DFT results

| Crystal | Space group | System | experimental value | Theory | Remark | Result |
|---|---|---|---|---|---|---|
| HfSn2SSe5 | Cm | free-standing 2D crystal, 1 layer | - | SevenNet-l3i5+D3(BJ) (machine-learned potential) | - | formation energy -0.64 eV per atom |
| TiSi2O6 | C2 | Ga_Ti center, 1 in 4 | - | DFT-PBEsol | - | net spin moment of the cell 1 μB; largest spin moment on one atom 0.114 μB |
| wurtzite InN | P63mc | (11-20) surface, 5.3 Å film | InN (P63mc): electron affinity 5.8 eV (approximate) | revPBE+D3(BJ) | - | electron affinity 4.66 eV |
| 1T-HfSe2 | P-3m1 | sheet, 2 layers | - | PET-OMat-S+D3(BJ) (machine-learned potential) | - | cleavage energy 0.44 J/m² |
| InGaS2 | R3m | sheet, 1 layer | - | revPBE+D3(BJ) | doubtful | ionization potential 6.34 eV |
| rock-salt CdS (001) surface | - | 13.6 Å film | CdS (wurtzite, P63mc): work function 4.4 eV (n-type) | vdW-DF2 | - | work function 5.33 eV |
| MgSn2GeO4 | Pm | - | - | rVV10 | - | lattice constant a 5.939 Å; lattice constant b 3.984 Å; lattice constant c 6.137 Å |
| In2Ga6As5N3 | Pm | - | - | DFT-r2SCAN | - | volume 18.9 Å³ per atom |
| ordered InGa0.5Al0.5O3 | P-6m2 | Zn_Al center, 1 in 4 | - | DFT (LDA) | - | net spin moment of the cell 1 μB; largest spin moment on one atom 0.117 μB |
| BaCl2 | P-62m | (10-10) surface, 13.9 Å film | - | HSE06@PBE | - | ionization potential 7.83 eV |
| Al2NP (11-20) surface | R3m | 6.9 Å film | - | DFT-HSE06 | - | calculated smallest direct gap 2.227 eV |
| Cu2InAl3 | Fmm2 | (110) surface, 6.5 Å film | - | DFT-PBEsol | - | mean distance to the nearest neighbour 2.536 Å; distance between the film's outermost nuclei 5.219 Å; shortest distance between two atoms 2.452 Å |
| β-MoGe2 | I4/mmm | - | - | DFT-PBE | - | formation energy -0.14 eV per atom |
| RuCoNi (11-20) surface | P3m1 | 3.8 Å film | - | vdW-DF-cx | - | density of states within about 0.2 eV of the Fermi level 1.649 states/eV per atom; spin polarisation near the Fermi level -25.23 %; largest spin moment on one atom 1.694 μB |
| NiBr2 | - | Te substituting for Br in a sheet, 1 in 24 | - | DFT-PBEsol | - | net spin moment of the cell 22.99 μB; largest spin moment on one atom 1.357 μB |
| Li5NCl2 (11-20) surface | R-3m | 7.2 Å film | - | DFT-HSE06 | - | calculated smallest direct gap 2.548 eV |